Simulation summary

the gas-phase protolysis SiH(N(CH3)2)3 + CH3SH → Si(N(CH3)2)3(SCH3) + H2 | PW6B95-D3(BJ)//ωB97X-D3(BJ) (remark: the same calculation in ωB97M-V missed its lab check on activation energies) | enthalpic barrier at 298 K from infinitely separated reactants along the singlet reaction path 159.3 kJ/mol